DFT results

With PBEsol, we obtain for Co4Al3Ge (Pmmm) (-1% uniaxial strain along [001]) an a-axis lattice constant of 2.865 Å, a b lattice parameter of 3.995 Å, a c of 7.907 Å, a ρ of 7.144 g/cm³, a mean distance to the closest neighbouring atom of 2.419 Å and a minimum first-shell coordination distance d_min of Al of 2.413 Å.